DFT results

When cubic Cs<sub>3</sub>RhH<sub>6</sub> (Fm-3m, #225) is calculated with PBEsol+DMFT, the calculated band gap is 3.12 eV. In the lab, unstrained AgAlSe2 (chalcopyrite, I-42d) shows a = 5.968, c = 10.77 Å (298 K) and a density of 5.07 g/cm³ (X-ray). When chalcopyrite silver aluminum diselenide (under uniaxial strain of +1.6% in the [110] direction) is calculated with HSE06 hybrid DFT, the lattice constant a is 6.053 Å, the lattice constant c is 10.85 Å, the density is 4.892 g/cm³, the mean distance to the nearest neighbour is 2.467 Å, the shortest distance from Ag to its first shell of neighbours is 2.677 Å and the longest distance from Ag to its first shell of neighbours is 2.690 Å. We ran r2SCAN meta-GGA on As4Te3 (R-3m) (-0.8% biaxial strain in the (0001) plane) and found that its strain normal to the (0001) plane is 1.737 %. We ran r2SCAN meta-GGA on tetragonal ScPdLiAl (I-4m2, #119) and found that its volume is 16.0 Å³/atom. When LiCd2AlSe4 (I-4) is calculated with DFT (PBEsol), the lowest optical phonon at the zone centre (negative if imaginary) is 48.81 cm⁻¹, the mean electronic relative permittivity is 6.187 and the long-wavelength refractive index (mean over directions) is 2.487. When HfPd (P4/nmm) (+3% biaxial strain in the (110) plane, other dimensions held) is calculated with DFT (PBEsol), the density of states within about 0.2 eV of the Fermi level is 0.938 states/eV per atom, the mean Fermi velocity is 2.392 10⁵ m/s, the energy relative to the unstrained cell is 31.48 meV/atom and the mean in-plane stress, positive in tension is 9.206 GPa. When rhombohedral Tl<sub>2</sub>Ga<sub>2</sub>S<sub>3</sub>Se (R3m, #160) is calculated with r2SCAN+D3(BJ), the volume is 25.3 Å³/atom. When rhombohedral NaLiTiTeO<sub>6</sub> (R3, #146) is calculated with SevenNet-l3i5 (machine-learned potential), the energy of formation is -1.97 eV/atom. When orthorhombic scandium(III) oxide (Pbca, #61) is calculated with DFT (PBEsol), the hole mass (harmonic mean over directions) is 1.347 m_e. We ran rev-vdW-DF2 on ZrMo2O8 (C2/m) (+0.8% uniaxial strain along [001]) and found that its hole mass (harmonic mean over directions) is 2.581 m_e, its energy relative to the unstrained cell is -0.153 meV/atom and its uniaxial stress, positive in tension is 0.055 GPa. We ran HSE06+D3 on monoclinic C<sub>4</sub>H<sub>9</sub>N (P2<sub>1</sub>/c, #14) (+2.25% [100]/[010] shear strain) (remark: doubtful: the cell may not be fully relaxed) and found that its mean electron mass is 1.27 m_e. When Ni3CuIn2 (P3m1) is calculated with HSE06 hybrid DFT, the density of states within about 0.2 eV of the Fermi level is 0.513 states/eV per atom. When tetragonal Ca<sub>2</sub>V<sub>2</sub>Ni<sub>11</sub>Pd (I4/mmm, #139) is calculated with BEEF-vdW, the density of states within about 0.4 eV of the Fermi level is 0.914 states/eV per atom. We ran r2SCAN meta-GGA on orthorhombic VRuCoNi (Pmmm, #47) (fixed VRuCoPt cell) (remark: doubtful) and found that its net moment is 0.40 μB/atom. We ran PET-OMAD-S (machine-learned potential) on WTeO6 (P4/mmm) and found that its shear modulus (Hill average) is 114.3 GPa, its Young's modulus (Hill average) is 279.2 GPa, its highest zone-centre vibration of the computed cell is 954.6 cm⁻¹, its Poisson's ratio (Hill average) is 0.221, its longitudinal speed of sound in a polycrystal is 7.359 km/s and its transverse speed of sound in a polycrystal is 4.403 km/s. When triclinic Cu<sub>2</sub>C<sub>3</sub>S<sub>3</sub> (P-1, #2) (P = 6 GPa) is calculated with SOGGA, the density of states within about 0.4 eV of the Fermi level is 0.225 states/eV per atom. When monoclinic Rb<sub>2</sub>Si<sub>2</sub>Se<sub>5</sub> (C2/c, #15) ((001)-plane biaxial strain: -3.6%) is calculated with HSE06 hybrid DFT, the calculated smallest direct gap is 3.519 eV. We ran vdW-DF2 on rhombohedral TaWMoN<sub>3</sub> (R3, #146) and found that its density of states within about 0.4 eV of the Fermi level is 0.436 states/eV per atom. When tetragonal Pb<sub>2</sub>HfO<sub>4</sub> (I4/mmm, #139) is calculated with RPA@r2SCAN, the energy of formation is -2.22 eV/atom. We ran SevenNet-l3i5 (machine-learned potential) on trigonal Pb<sub>5</sub>HgS<sub>3</sub>Te<sub>3</sub> (P3m1, #156) and found that its lowest optical phonon at the zone centre (negative if imaginary) is -26.37 cm⁻¹. We ran DFT-LDA on Ba2CuO2Cl2 (I4/mmm) (on the lattice of Sr2CuO2Cl2) and found that its density of states within about 0.2 eV of the Fermi level is 0.122 states/eV per atom. We ran HSE06 hybrid DFT on Ag3ClI2 (Imm2) and found that its calculated smallest direct gap is 2.442 eV. We ran MACE-MPA-0 (machine-learned potential) on hexagonal Hf<sub>4</sub>AuCuC<sub>2</sub> (P-6m2, #187) and found that its volume is 16.0 Å³/atom. We ran DFT (PBEsol) on tetragonal ZnGa<sub>2</sub>GeN<sub>4</sub> (I-42m, #121) and found that its bulk modulus is 186 GPa. When rhombohedral Ti<sub>4</sub>WC<sub>4</sub>N (R-3m, #166) is calculated with SevenNet-0 (machine-learned potential), the bulk modulus is 293 GPa. We ran PET-OMat-S (machine-learned potential) on Fe3Cu3C2 (R32) (remark: without LO-TO splitting) and found that its top optical phonon is 638 cm-1. When monoclinic C<sub>4</sub>H<sub>4</sub>N<sub>8</sub> (P2<sub>1</sub>/c, #14) (P = 6 GPa) is calculated with rVV10 (remark: without LO-TO splitting), the top optical phonon is 3251 cm-1. We ran vdW-DF2 on rhombohedral Sc<sub>2</sub>SSe<sub>2</sub> (R3m, #160) and found that its lowest optical phonon at the zone centre (negative if imaginary) is 62.45 cm⁻¹. We ran TM on Ag2MnGaSe4 (Ama2) (remark: doubtful: it includes the strain energy of another functional's geometry) and found that its energy of formation is -0.23 eV/atom. We ran MACE-MPA-0 (machine-learned potential) on Pt3ZrO (Pm-3m) and found that its energy of formation is -0.19 eV/atom. We ran DFT (PBEsol) on mu-Ta<sub>7</sub>Co<sub>6</sub> (P = 1.5 GPa) and found that its density of states within about 0.4 eV of the Fermi level is 1.024 states/eV per atom. When trigonal Al<sub>6</sub>AsN<sub>5</sub> (P31m, #157) is calculated with r2SCAN meta-GGA, the bulk modulus is 174 GPa.